At the DD-PBE0 on HSE06 geometries level, a defect pair of a B atom occupying a Ga lattice site and a N self-interstitial (B_Ga–N_i) in wurtzite GaN (charge +1, spin 1, about Cs symmetry, nucleus: Ga with 4 N at 1.93 to 1.96 Å, 4.27 Å from the atom with the most spin, mean of 2 alike) (remark: the isotropic part lacks core polarization) shows an A_iso(⁶⁹Ga) of 20.5 MHz and a dipolar hyperfine coupling T(⁶⁹Ga) (A∥ = A_iso + 2T) of 2.02 MHz.

According to r²SCAN on HSE06 geometries, a vacancy of In in InGaZnO4 [P2/m] (Ga and Zn ordered in rows, charge -2, spin 1/2, on the In site with 6 O at a mean 2.19 Å, about Cs symmetry, nucleus: Ga with 5 O at 1.87 to 2.17 Å, 4.8 Å from the atom with the most spin, mean of 2 alike) (remark: the isotropic part lacks core polarization; in a test radical the isotropic part was over 25% off the all-electron value) has an A_iso(⁶⁹Ga) of -7.28 MHz and a dipolar hyperfine coupling T(⁶⁹Ga) (A∥ = A_iso + 2T) of 0.30 MHz.

At the DD-PBE0 on HSE06 geometries level, a Cr atom occupying a Ga lattice site (Cr_Ga) in monoclinic Ga2O3 (charge 0, spin 3/2, on the Ga site with 6 O at a mean 2.00 Å, about Cs symmetry, nucleus: Ga with 4 O at 1.83 to 1.87 Å, 3.34 Å from the atom with the most spin, mean of 2 alike) (remark: the isotropic part lacks core polarization) shows an A_iso(⁶⁹Ga) of 7.43 MHz and a dipolar hyperfine coupling T(⁶⁹Ga) (A∥ = A_iso + 2T) of 0.79 MHz.

At the r²SCAN on HSE06 geometries level, a vacancy of Ga in zinc-blende GaAs [F-43m] (charge -2, spin 1/2, about C3v symmetry, nucleus: Ga with 4 As at 2.45 to 2.46 Å, 4.73 Å from the atom with the most spin, mean of 3 alike) (remark: sensitive to the k-mesh; the isotropic part lacks core polarization; in a test radical the isotropic part was over 25% off the all-electron value) shows an A_iso(⁶⁹Ga) of -10.8 MHz and a dipolar hyperfine coupling T(⁶⁹Ga) (A∥ = A_iso + 2T) of -0.34 MHz.